When monoclinic Ge2MoO5 (space group P21/c, #14) is calculated with r2SCAN, the bulk modulus B is 15 GPa. We ran r2SCAN on the (1 0 1) face of tetragonal Hg6Th (space group P4/mmm, #123) and found that its E_surf is 0.66 J m⁻². When hexagonal Sc5Tl4 (space group P63/mcm, #193) is calculated with r2SCAN, the volume is 23.3 Å3/atom. When orthorhombic Fe5Ni3 (space group Cmmm, #65) is calculated with r2SCAN, the mass per unit volume is 8.26 g/cm³, the formation energy with respect to competing phases is 37 meV atom⁻¹, the E_coh per atom is 4.71 eV/atom and the N(EF) is 0.65 per eV per atom.